Relaxed structures from a DFT study of these cases:
- bulk polar (Pca21) ZrO2; stress-free
- bulk hcp Ru; stress-free
- a shorted capacitor of polar (Pca21) ZrO2 (111) between Ru(0001) electrodes; 6 cation planes thick, hcp Ru strained to fit the film, abrupt single-domain model

They can include metastable forms, forms that only their symmetry keeps from distorting, and reference structures, such as a clean host or a free molecule. Many lattices were held, and may come from another functional. Learned potentials proposed many of the starting structures, and made any amorphous part.

A periodic stack of film and electrode (2 F, 48 O, 42 Ru and 24 Zr atoms), relaxed in r2SCAN+rVV10 with its third lattice vector free:
116
Lattice="-3.5037 6.2559 0 -7.3049 0 0 -0.7793 0.7898 31.1139" pbc="T T T"
Zr -9.005 3.211 0.153
O -3.559 1.975 0.477
O -9.086 5.399 0.941
O -6.959 2.91 0.955
O -0.673 0.403 1.714
O -4.612 3.782 1.899
O -6.863 6.23 2.075
O -1.869 3.198 2.266
O -5.522 1.157 2.783
Zr -3.585 2.036 2.777
Zr -7.333 2.088 2.914
Zr -8.723 5.28 3.012
Zr -5.201 5.344 3.103
O -6.989 4.103 3.503
O -1.776 1.199 3.832
O -3.237 5.108 3.889
O -4.153 2.561 4.639
O -8.1 5.876 4.945
O -6.882 2.106 5.078
O -5.376 5.332 5.241
O -9.031 3.302 5.672
Zr -7.066 4.145 5.775
Zr -1.425 1.16 5.949
Zr -3.539 4.216 5.868
Zr -5.198 1.23 6.052
O -10.489 6.23 6.46
O -5.263 3.324 6.799
O -3.232 1.027 6.852
O -7.677 4.696 7.619
O -8.087 1.775 7.877
O -3.074 4.213 8.013
O -5.37 1.205 8.193
O -5.22 5.434 8.587
Zr -10.568 6.262 8.688
Zr -7.042 6.339 8.833
Zr -4.903 3.274 8.908
Zr -8.712 3.36 9.028
O -3.16 2.102 9.443
O -6.73 3.222 9.8
O -8.799 5.455 9.785
O -7.718 0.635 10.513
O -4.188 3.99 10.773
O -6.552 6.304 10.923
O -8.859 3.339 11.183
O -5.21 1.418 11.334
Zr -3.282 2.099 11.689
Zr -7.022 2.216 11.697
Zr -8.409 5.423 11.899
Zr -4.824 5.508 11.91
O -6.524 4.254 12.378
O -1.477 1.364 12.746
O -10.234 5.663 12.78
O -3.943 3.037 13.408
O -7.487 6.581 13.374
O -6.518 2.142 13.804
O -8.601 4.074 13.971
O -4.948 5.518 14.26
Zr -6.587 4.208 14.437
Zr -0.942 1.229 14.713
Zr -3.122 4.366 14.759
Zr -4.715 1.42 14.871
O -2.736 1.934 15.532
O -9.932 6.522 15.536
O -5.034 3.398 15.677
F -7.324 5.658 15.761
F -7.585 2.882 15.883
Ru -2.988 1.695 17.722
Ru -5.821 0.668 17.756
Ru -5.079 3.477 17.771
Ru -4.528 6.122 17.845
Ru -7.773 2.576 17.919
Ru -9.84 4.344 17.857
Ru -7.19 5.26 17.875
Ru -4.636 1.929 19.768
Ru -6.655 3.742 19.841
Ru -6.094 6.427 19.827
Ru -7.284 1.029 19.854
Ru -2.052 2.847 19.854
Ru -4.053 4.621 19.863
Ru -8.75 5.513 19.857
Ru -5.705 0.77 21.939
Ru -3.094 1.647 21.932
Ru -7.756 2.551 21.933
Ru -5.122 3.424 21.936
Ru -7.162 5.232 21.939
Ru -4.554 6.123 21.947
Ru -9.806 4.336 21.959
Ru -7.277 1.032 24.067
Ru -4.627 1.935 24.068
Ru -2.031 2.829 24.073
Ru -6.684 3.719 24.052
Ru -4.058 4.625 24.083
Ru -8.736 5.498 24.075
Ru -6.093 6.411 24.087
Ru -5.692 0.759 26.142
Ru -7.763 2.544 26.139
Ru -5.125 3.435 26.149
Ru -3.089 1.635 26.21
Ru -9.824 4.311 26.195
Ru -7.146 5.207 26.169
Ru -4.547 6.119 26.228
Ru -6.66 3.723 28.136
Ru -8.705 5.48 28.137
Ru -7.168 1.131 28.171
Ru -4.643 1.912 28.173
Ru -1.998 2.768 28.201
Ru -4.1 4.613 28.252
Ru -6.17 6.364 28.29
O -8.666 5.261 30.098
O -6.429 1.825 30.249
O -1.865 2.395 30.228
O -4.111 4.969 30.346
O -6.299 6.128 30.635
Zr -6.006 3.961 31.024
Zr -4.334 6.983 30.988
Zr -8.169 6.996 31.083

A periodic stack of film and electrode (2 F, 48 O, 42 Ru and 24 Zr atoms), relaxed in r2SCAN+rVV10 with its third lattice vector free:
116
Lattice="-3.5037 6.2559 0 -7.3049 0 0 2.612 1.9533 31.5215" pbc="T T T"
Zr -9.048 3.266 0.191
O -3.409 1.962 0.449
O -7.053 2.974 0.866
O -8.934 5.318 0.858
O -0.535 0.366 1.681
O -4.643 3.659 1.984
O -6.853 6.285 2.132
O -1.881 3.218 2.264
O -5.513 1.143 2.784
Zr -3.558 2.024 2.801
Zr -7.288 2.115 2.86
Zr -8.699 5.296 2.986
Zr -5.171 5.341 3.025
O -6.989 4.114 3.472
O -1.674 1.211 3.793
O -3.211 5.069 3.868
O -4.078 2.496 4.681
O -8.114 5.848 4.952
O -6.839 2.128 5.066
O -5.358 5.328 5.171
O -1.699 3.289 5.704
Zr -7.033 4.15 5.741
Zr -3.505 4.229 5.839
Zr -1.401 1.159 5.908
Zr -5.176 1.227 6.042
O -3.188 6.238 6.442
O -3.198 0.959 6.842
O -5.219 3.344 6.776
O -7.606 4.65 7.626
O -0.789 1.741 7.89
O -3.043 4.242 8.019
O -5.353 1.205 8.169
O -5.203 5.424 8.636
Zr -3.246 6.276 8.706
Zr -7.012 6.343 8.809
Zr -4.899 3.295 8.883
Zr -1.367 3.359 8.989
O -3.174 2.104 9.41
O -6.7 3.113 9.815
O -8.74 5.466 9.752
O -3.839 6.802 10.579
O -4.254 3.919 10.803
O -6.55 6.331 10.98
O -1.537 3.346 11.143
O -5.202 1.284 11.603
Zr -3.238 2.144 11.627
Zr -7.022 2.204 11.758
Zr -8.382 5.4 11.859
Zr -4.857 5.468 11.988
O -6.624 4.218 12.41
O -1.479 1.337 12.71
O -2.888 5.349 12.802
O -3.931 2.835 13.379
O -7.668 6.051 13.785
O -6.612 2.177 13.916
O -5.023 5.518 14.193
O -1.351 3.535 14.429
Zr -6.748 4.27 14.637
Zr -3.227 4.28 14.729
Zr -1.052 1.294 14.795
Zr -4.895 1.35 14.827
O -2.76 6.358 15.412
O -2.952 1.69 15.483
O -5.026 3.393 15.541
Ru -3.12 1.377 17.509
Ru -7.321 4.932 17.534
Ru -2.135 6.651 17.462
Ru -0.573 2.321 17.553
Ru -5.248 3.22 17.554
Ru -2.558 4.059 17.609
Ru -4.655 5.839 17.578
Ru -4.769 1.646 19.525
Ru -2.121 2.537 19.6
Ru -6.816 3.464 19.6
Ru -4.162 4.338 19.597
Ru -1.537 5.244 19.6
Ru -6.226 6.12 19.573
Ru -3.585 7.033 19.581
Ru -3.213 1.361 21.666
Ru -0.566 2.261 21.676
Ru -5.239 3.142 21.673
Ru -2.615 4.045 21.691
Ru -7.287 4.944 21.688
Ru -4.656 5.838 21.676
Ru -2.032 6.739 21.677
Ru -4.748 1.653 23.79
Ru -2.133 2.537 23.808
Ru 0.498 3.446 23.798
Ru -4.188 4.334 23.82
Ru -1.532 5.23 23.813
Ru -6.23 6.12 23.793
Ru -3.588 7.021 23.821
Ru -0.559 2.281 25.915
Ru -5.266 3.141 25.922
Ru -2.624 4.027 25.896
Ru 0.036 4.928 25.941
Ru -4.666 5.844 25.914
Ru -2.02 6.752 25.902
Ru -6.711 7.614 25.91
Ru -2.21 2.545 27.95
Ru -4.129 4.344 27.916
Ru -1.614 5.273 27.906
Ru -6.263 6.093 27.944
Ru -8.184 7.934 27.919
Ru 0.516 3.444 27.988
Ru -3.555 6.947 27.996
O -0.689 2.271 29.277
O -3.087 5.416 29.426
F -5.472 6.386 30.217
F 1.474 3.528 30.59
O -0.739 6.18 30.836
O -3.011 3.073 30.887
Zr -8.152 8.135 31.346
Zr -1.195 1.968 31.412
Zr -2.589 5.134 31.425
O -2.941 7.274 31.404
